Calculated properties

- MoO2 adsorbed on O-precovered Mo(110) with 10.7 O atoms per nm², 1.12 nm² cell: rev-vdW-DF2 (remark: the layer rearranges into a higher form than its reference, and a lower one may exist; the layer has a lower arrangement that the search missed) shortest bond from adsorbate Mo to surface Mo 2.56 Å, shortest adsorbate-to-substrate O–Mo bond distance 2.11 Å, max. Mo-O bond length (adsorbate) 2.03 Å
- Mo2N(001) slab (β phase, Mo/N termination) with MoOBr3 adsorbed: rev-vdW-DF2 shortest bond from adsorbate Mo to surface Mo 2.78 Å, shortest adsorbate-to-substrate Br–Mo bond distance 2.62 Å, shortest adsorbate-to-substrate O–Mo bond distance 2.00 Å, max. Mo-Br bond length (adsorbate) 2.66 Å, Mo–O bond distance in the adsorbate 1.82 Å